First-principles data

When the band of the Si-O stretch of O bonded to Ru and Si (the higher in wavenumber of 2 such; one mode per cell) at the reacting site after the step O-H* + O-Ru(EtCp)* → (O)2Ru* + EtCpH (earlier: Ru(EtCp)(dmpd) binds at O-H and loses dmpd as Hdmpd; dmpd = 2,4-dimethylpentadienyl) on a-SiO₂ with 4.1 surface OH sites per nm² (supercell cross-section 1.5 nm²) is calculated with rev-vdW-DF2 (remark: one small patch, and a learned potential made the glass; the product may have lower forms), the avg. bond length (stretching bonds) is 1.617 angstrom.
We ran HSE on nitrogen vacancy near the Si₃N₄/GaN(11̄00) interface (0.5 Å into GaN from interface no. 2, site having 3 Ga and 1 Si atoms as bonding partners) (remark: one site in one model; includes a wider rearrangement of the stack; involves a charge at which the stack's own anions bond to each other; not converged with the cell's size; this method missed its lab check; includes rebonding) and found that its total mass-weighted displacement, +3/+1 is 11.2 amu^½ Å.
We ran r²SCAN on vanadium diffusion via vacancies in hexagonal Ti₅Si₃ (P6₃/mcm) (Ti-site substitutional–vacancy pair, vacancy also on the Ti site) (remark: not checked against measurements) and found that its solute–vacancy binding energy (positive = attractive) is 0.02 eV.
We ran r2SCAN+rVV10 on the band of the Si-O stretch of O bonded to two Hf and Si (mixed with the symmetric N-C stretch of CH3 bonded to N; one mode per cell) at the reacting site after the step SiMe2(NMe2)2 → SiMe2(NMe2)* + NMe2* on bare monoclinic HfO2(-111) (1.3 nm² cell) (remark: such values missed their lab check in r2SCAN+rVV10; the product may have lower forms) and found that its wave number (harmonic) is 972 cm-1.
We ran r2SCAN on HSE06 geometries on the (C_N–Sc_Al) defect complex in wurtzite AlN (P6₃mc) (charge 0, spin 1/2, about C3v symmetry, nucleus: Al with 4 N at 1.88 to 1.89 Å, 4.24 Å from the atom with the most spin, mean of 6 alike) (remark: the isotropic part lacks core polarization) and found that its isotropic hyperfine parameter a for ²⁷Al is 0.70 MHz and its b(²⁷Al) = (A∥ − A_iso)/2 is 0.51 MHz.
We ran r2SCAN+rVV10 on the band of the symmetric Mo-O stretch of O bonded to Mo and Ru (one mode per cell) at the reacting site before the step MoO2Cl* → MoO2* + Cl* (earlier: MoO2Cl2 dissociates at its bond to Cl) on adsorbate-free Ru(0001) (supercell cross-section 1.0 nm²) and found that its avg. bond length (stretching bonds) is 1.778 angstrom and its k∥ (Cartesian, interatomic, along the bond) is 28.6 eV/Å².
When an O atom (bonded to 2 In and 1 Zn; to 3 In and 1 Zn without the defect; 3.37 Å from the defect) at an O vacancy (charge +2; the missing O was bonded to 1 In and 2 Ga; nearest metals Ga at 1.7 Å, Ga at 2.2 Å, In at 2.3 Å, Zn at 3.1 Å and In at 3.3 Å) in a-In–Ga–Zn–O with cation ratio In:Ga:Zn = 2:1:1 is calculated with LAK on r2SCAN geometries (remark: such values missed their lab check; a learned potential made the glass; includes a lasting rearrangement of the glass), the ¹⁷O C_Q is 2.83 MHz.
When the reaction Ir(CH3C(O)CHC(CH2)O)(acac)2* → Ir(acac)2* + CH3C(O)CHC(CH2)O* on Ir(100) (acac: acetylacetonate) is calculated with harmonic transition-state theory on rev-vdW-DF2 (remark: this method missed its lab check on barriers; the barrier may be too low, as DFT didn't follow the whole path), the 200 °C forward rate constant, log10(k/s⁻¹) is 8.0, the 300 °C forward rate constant, log10(k/s⁻¹) is 9.2, the 400 °C forward rate constant, log10(k/s⁻¹) is 10.1 and the log10(k_rev/s⁻¹) at 300 °C, per site at unit coverages is -2.4.
We ran optB88-vdW//rev-vdW-DF2 on the reaction ZrCp2Cl2* + Al(C2H5)3* → Al(C2H5)3Cl* + ZrCp2Cl* on Al-terminated D023-ZrAl3(110) (remark: this method puts whole depositions too far uphill) and found that its ΔE_rxn (species adsorbed separately) is -0.19 eV.
When a surface Al atom (bonded to 2 Al, and to 3 F and Cl of the adsorbate; 1.9 Å above the adsorbate-free surface's top heavy atom) beside reacted ClF3 (split into Cl (on Al) and 3 × F (on Al)) on adsorbate-free Al(111) (0.91 nm⁻² coverage) is calculated with r2SCAN on r2SCAN+rVV10 geometries (remark: other products may be lower), the ground-state q_Bader(Al) is 2.17 e and the Al Bader charge (core-hole state, incl. hole charge) is 1.71 e.
When the aqueous cleavage of the Si-O bond of Si(OSiH3)F2-OSiH3 (a cluster model of SiO2) by H3PO4 (no further explicit waters, etchant at 1 mol/L, associative path) is calculated with LC-ωPBE-D3(BJ)/SMD//B3LYP-D4 (remark: this method missed its lab check), the overall free-energy barrier ΔG‡ (25 °C, largest climb from the reactants or any earlier minimum) is 57.1 kJ mol⁻¹ and the log10 of the Eyring rate constant per bond (s⁻¹) at 25 °C and 1 M etchant is 2.8.
We ran rev-vdW-DF2 + harmonic transition-state theory on diffusion of subsurface N toward the Sc-terminated ScSi(010) surface (c shortest, b longest, 1.7 N atoms per nm², from the ground-state site at most 2.15 Å deep up to the ground-state surface site) (remark: not checked against measurements) and found that its log₁₀(k/s⁻¹) at 200 °C is 0.0, its log₁₀(k/s⁻¹) at 300 °C is 2.3 and its log₁₀(k/s⁻¹) at 400 °C is 3.9.